{"formula": "C_2O≡Si• center near the SiO₂/3C-SiC(001) interface", "case": "0.8 Å into the 3C-SiC from interface 2", "xc": "HISS", "remark": "one site in one model; shallow levels aren't counted", "stable charge with the Fermi level at the VBM of 3C-SiC [e]": 1, "stable charge with the Fermi level at the CBM of 3C-SiC [e]": 0.00}